Simulation summary

Within LDA, ordered ZnSe0.5Te0.5 [No. 156] is found to have a formation energy of -0.5 eV per atom.
L11 NiCu [No. 166] was studied in revPBE (remark: doubtful: it includes the strain energy of another functional's geometry), where its formation energy equals 0.1 eV per atom.
Within PET-MAD-S 1.6+D3(BJ) (machine-learned potential), BiSbS3 [Cm] is found to have a formation energy of -0.4 eV per atom.
TaGa3 [I4/mmm] was studied in PET-OMat-S (machine-learned potential), where its formation energy equals -0.2 eV per atom.
ordered CdAs1.5P0.5 [No. 5] was studied in PET-OMat-S+D3(BJ) (machine-learned potential), where its formation energy equals 0.0 eV per atom.
Sr2TaTiO6 [No. 225] was studied in PBEsol, where its formation energy equals -3.2 eV per atom.
Experiment gives Ag0.5Au0.5 (alloy, Fm-3m) a formation enthalpy of -0.95 kcal/mol (solid solution). Within PBE, AuAg [No. 166] is found to have a formation energy of 0.0 eV per atom.
Au2In3Sn [No. 160] was studied in PBE, where its formation energy equals -0.2 eV per atom.